Computed values

When HfNiBi2O6 [Pc] is calculated with HSE06+D3, the volume is 13 Å3/atom. We ran r2SCAN meta-GGA on Mn2Ti3Si3 [P63/mcm] and found that its maximum on-site magnetic moment is 2.22 μB, its saturation magnetic polarisation J_s is 0.36 T, its Fermi-level spin polarization magnitude is 13 % and its E(lowest non-FM order) − E(FM) is 7 meV per magnetic atom. When MnHf5Sb3(0001) [P63/mcm] is calculated with r2SCAN meta-GGA, the workfunction is 3.4 eV. When PdNbS3 [Pmc21] is calculated with r2SCAN+rVV10, the volume is 19 Å3/atom. When NiY2F8 [C2/m] is calculated with r2SCAN+U, the crystallographic density D_x is 4.51 g/cc and the E_hull (compound itself excluded from the hull) is 49 meV per atom. When 2H-CuYO2 is calculated with r2SCAN+U, the volume is 15 Å3/atom. We ran a test of r2SCAN+U's magnetic order (no splitting calculated) on V7Ba8O22 [C2/m] (remark: not an altermagnet) and found that its average altermagnetic spin splitting (HSE06) is 0.000 eV. When InMo2O2 [R-3m] is calculated with r2SCAN meta-GGA, the magnetic moment per atom is 0.0 Bohr magnetons per atom. When Mn2SiO4 [Pnma] is calculated with r2SCAN meta-GGA, the magnetic moment per atom is 0.0 Bohr magnetons per atom. When Tl5Au2Tc [P321] (no spin) is calculated with r2SCAN meta-GGA, the volume is 27 Å3/atom. We ran r2SCAN+rVV10 on Cu3PdP4O14 [P1] and found that its incompressibility is 84 GPa. We ran r2SCAN meta-GGA on MoTi2N4 [P63/m] and found that its volume is 10 Å3/atom. We ran r2SCAN meta-GGA on Cr2V2C3 [R-3m] and found that its crystallographic density D_x is 6.02 g/cc, its E_hull (compound itself excluded from the hull) is 40 meV per atom, its E_coh per atom is 5.90 eV per atom and its electronic DOS g(E_F) is 0.48 per eV per atom. When Au2Si3Bi [Cmcm] is calculated with r2SCAN meta-GGA, the ΔE_f is 0.1 eV per atom. We ran r2SCAN+rVV10 on FeLa2S4 [C2/m] and found that its magnetic moment per atom is 0.0 Bohr magnetons per atom. When FeNbO4 [C2/m] is calculated with r2SCAN meta-GGA, the maximum on-site magnetic moment is 3.81 μB, the saturation magnetic polarisation J_s is 0.00 T and the E(lowest non-FM order) − E(FM) is -127 meV per magnetic atom. When Zn2Ta2O7 [P-1] is calculated with r2SCAN meta-GGA, the magnetic moment per atom is 0.0 Bohr magnetons per atom. When Mg2CoSe3 [Imm2] is calculated with r2SCAN+U, the crystallographic density D_x is 4.50 g/cc. When BiAuRb2 [Cmcm] is calculated with r2SCAN+rVV10, the magnetic moment per atom is 0.0 Bohr magnetons per atom. We ran r2SCAN meta-GGA on RuGaO3 [P21/c] and found that its volume is 10 Å3/atom. When FePdSbO5 [P2/m] is calculated with r2SCAN+U+rVV10, the crystallographic density D_x is 6.64 g/cc, the E_hull (compound itself excluded from the hull) is 22 meV per atom and the electronic DOS g(E_F) is 0.05 per eV per atom. We ran r2SCAN+rVV10 on MnCoTe2 [P-4m2] and found that its magnetic moment per atom is 0.0 Bohr magnetons per atom. We ran PBEsol+DMFT at 600 K with a fixed double counting on Zn2Ni4VTiSb4 [P-42m] (double counting: fixed, bands: pbesol, kelvin: 600) and found that its magnetic-ion share of the DMFT DOS at the gap edge where that share is smaller (0 if gapless or if a wide band sets the gap) is 0.00 %. When Cu2PF [P1] is calculated with r2SCAN+rVV10, the volume is 14 Å3/atom. We ran r2SCAN+U+rVV10 on Ni2Fe10O21Se2 [R-3c] and found that its shear modulus μ is 72 GPa and its Young's modulus (Y) is 186 GPa. When Cs2SbCl6(112) [I41/amd] is calculated with r2SCAN meta-GGA, the workfunction is 5.2 eV. When AlLiHO [Cm] is calculated with r2SCAN+rVV10, the theoretical E_g is 0.0 eV. We ran r2SCAN+U on CuB2O4 [R-3] and found that its shear modulus μ is 115 GPa and its Young's modulus (Y) is 293 GPa. When the (111) surface of HgTeO2F2 [Cmcm] is calculated with r2SCAN meta-GGA, the surface energy γ is 0.3 J/m². We ran r2SCAN meta-GGA on the (201) surface of Ba3Sn4Ge2 [C2/m] and found that its workfunction is 3.6 eV. When FeNiSe4 [P2/m] (double counting: fixed, bands: r2scan, kelvin: 600) is calculated with r2SCAN+DMFT at 600 K with a fixed double counting, paramagnetic, the E_g (DMFT, paramagnetic) is 0.0 eV, the maximum single-axis long-lived local moment of the paramagnetic phase from DMFT is 0.59 μB and the largest equal-time local moment ⟨m_z²⟩^(1/2) from dynamical mean-field theory (DMFT) is 1.37 μB. When V6CSb2Te2 [R-3m] is calculated with DFT (PBEsol), the volume is 17 Å3/atom.